triclinic Sc₁₃Hf₂ [#2]; r2SCAN meta-GGA; size of the spin moment per hafnium atom with spin-orbit interaction included: 0.13 Bohr magnetons
hexagonal BaNbO₃ [#194]; r²SCAN + spin-orbit coupling; r²SCAN bandgap including SOC: 0.07 eV
tetragonal Sc₂NiAl₈ [#123]; r2SCAN meta-GGA; scandium 3d density of states at the Fermi energy per eV per scandium atom: 0.52; nickel 3d density of states at the Fermi energy per eV per nickel atom: 0.22; aluminum 3p density of states at the Fermi energy per eV per aluminum atom: 0.18
orthorhombic MnFe₃ [#25]; r2SCAN meta-GGA; manganese site moment: 3.55 Bohr magnetons
monoclinic Ca₂Rh₂Tl₃ [#12]; r2SCAN meta-GGA; average Bader volume of Ca: 14.7 Å^3; average Bader volume of Rh: 25.1 Å^3; average Bader volume of Tl: 27.2 Å^3
rhombohedral Eu₂Mn₅Al₁₂ [#166]; r2SCAN meta-GGA; average Eu Bader charge: 1.18 e; average Mn Bader charge: -0.78 e; average Al Bader charge: 0.13 e
tetragonal CaMgAu₆ [#123]; r2SCAN meta-GGA; calcium 3d density of states at the Fermi energy per eV per calcium atom: 0.28; gold 5d density of states at the Fermi energy per eV per gold atom: 0.092
trigonal LiBaVCl₆ [#149]; r²SCAN+U+rVV10; magnetization: 0.099 T
triclinic Cd(C₂H₆OS)₂(SCN)₂ [#2]; r²SCAN+rVV10 shifted to the HSE06 gap; direct-transition absorption onset at α = 1 × 10⁴ cm⁻¹: 5.31 eV; computed onset–gap separation (E_onset − E_gap): 0.10 eV; direct-transition absorption onset at α = 10 × 10⁴ cm⁻¹: 5.60 eV; direct optical absorption coefficient α at λ = 589 nm: 0.00 per μm; maximum theoretical PV efficiency for a 0.5-micrometer-thick absorber (direct absorption only): 0.0 %
orthorhombic YCo₂Ga₃ [#63]; r2SCAN meta-GGA; highest spin moment in any atom-centred sphere: 0.88 Bohr magnetons
Tb2Mg3Ni2 [Cmmm]; r2SCAN meta-GGA; R(450 nm): 60 %; R(550 nm): 64 %; R(633 nm): 65 %; R(650 nm): 66 %
rhombohedral GeAt₂ [#166]; r²SCAN+rVV10; NN Ge–At separation: 3.08 angstrom
CuPdTeO6 [C2/c]; r2SCAN meta-GGA; E_form: -0.8 eV per atom
Rb2AuGaH6 [Cm]; r2SCAN meta-GGA; m_e* (DOS): 4.6 m0; effective conduction band density of states (300 K): 2.5e+20 per cm³; energy separation between the two lowest conduction bands: 0.27 eV; effective mass of holes: 1.8 m0; density of states effective mass of holes: 4.9 m0; valence band effective density of states N_v at 300 K: 2.7e+20 per cm³
trigonal La₃AsTe₂ [#164]; r²SCAN+rVV10; C11: 107 GPa; C12: 33.1 GPa; C13: 51.7 GPa; C33: 88.5 GPa; C44: 53.7 GPa; C14: 24.5 GPa
monoclinic ScHfPd₃ [#12]; r2SCAN meta-GGA; small-sphere absorption in water over the 400–700 nm range: 13 μm²/μm³; small-sphere absorption in water over the 700–1350 nm range: 6.6 μm²/μm³